O vacancy with 2 added H atoms near the amorphous Al2O3/amorphous SiO2 interface, distance from interface 1 into the amorphous Al2O3: 5.2 Å by TASK (remark: one site in one model; a metastable level in HSE06; the glass itself may hold the carrier; the passivant doesn't stay bonded at the defect; the same calculation in HSE06 missed its lab check) => ε(+1/0) − E_VBM, a-Al2O3 0.82 eV